{"compound": "In on Si's site near the interface of amorphous SiO2 on amorphous InGaZnO4 (model 2)", "system": "0.3 Å into the amorphous SiO2 from interface 1, at a site bonded to 4 O", "method": "r²SCAN", "remark": "one site in one model; shallow levels aren't counted", "equilibrium charge state over the entire bandgap of amorphous InGaZnO4 [e]": -1}
{"compound": "Ge replacing Ga near the interface of an amorphous Al2O3 layer on amorphous InGaZnO4", "system": "0.2 Å into the amorphous InGaZnO4 from interface 2, at a site bonded to 5 O", "method": "HSE06", "remark": "one site in one model; shallow levels aren't counted", "equilibrium charge state over the entire bandgap of amorphous InGaZnO4 [e]": 1}